Within r2SCAN meta-GGA, Mg5In6Bi in Immm is found to have a volume of 23.9 Å³/atom.